Within LAK, Rb2LiP (Cmcm) is found to have a net magnetic moment μ of 0.00 μB per atom.
tetragonal HfNF (P4/nmm, no. 129) was studied in DFT-r2SCAN, where its net magnetic moment μ equals 0.00 μB per atom.